- Zn<sub>3</sub>C (R-3m, no. 166): BEEF-vdW E<sub>form</sub> 0.72 eV/atom
- InAlGaP<sub>2</sub>Sb (Cm, no. 8): DFT-LDA (remark: doubtful: it includes the strain energy of another functional's geometry) E<sub>form</sub> -0.20 eV/atom
- InAlPSb (R3m, no. 160): r²SCAN+SOC (remark: doubtful: it includes the strain energy of another functional's geometry) E<sub>form</sub> -0.29 eV/atom
- Sr4SbBiO (I4mm): MACE-MPA-0+D3(BJ) (machine-learned potential) E<sub>form</sub> -1.63 eV/atom
- Zr<sub>2</sub>SSe<sub>2</sub>Te (P3m1, no. 156): DFT-LDA E<sub>form</sub> -1.33 eV/atom
- MgPdInSn (P3m1, no. 156): SOGGA E<sub>form</sub> -0.34 eV/atom
- HfCo<sub>2</sub>B<sub>2</sub> (I4/mmm, no. 139): MACE-MPA-0 (machine-learned potential) E<sub>form</sub> -0.69 eV/atom
- magnesium indium telluride (I4/m, no. 87): MS2 (remark: doubtful: it includes the strain energy of another functional's geometry) E<sub>form</sub> -0.43 eV/atom
- LaHI<sub>2</sub> (P6<sub>3</sub>/mmc, no. 194): r²SCAN+D3(BJ) E<sub>form</sub> -1.71 eV/atom
- Co<sub>3</sub>Ag<sub>2</sub>Sn (C2/m, no. 12): PET-OMat-S (machine-learned potential) E<sub>form</sub> 0.27 eV/atom
- MgCd<sub>2</sub>HgSe<sub>4</sub> (P3m1, no. 156): PET-MAD-S 1.6+D3(BJ) (machine-learned potential) E<sub>form</sub> -0.80 eV/atom
- Sr4SbPBr2 (No. 119): PET-OMAD-S (machine-learned potential) E<sub>form</sub> -1.56 eV/atom
- sodium lanthanum titanate (R3, no. 146): MS1 (remark: doubtful) E<sub>form</sub> -3.21 eV/atom
- CaPdTe (P-6m2, no. 187): rev-vdW-DF2 E<sub>form</sub> -0.99 eV/atom
- Rb<sub>2</sub>HfCl<sub>2</sub>I<sub>4</sub> (C2/m, no. 12): HSE06 hybrid DFT E<sub>form</sub> -1.65 eV/atom
- HfZrCoNi (Amm2): HSE06 hybrid DFT E<sub>form</sub> -0.27 eV/atom